Calculated properties

orthorhombic ThIrGe2(1 0 5) surface (Immm, #71) / r2SCAN (remark: on (105), nearest to Ir and Th) / energy of CH4's fragments side by side in r2SCAN 0.64 eV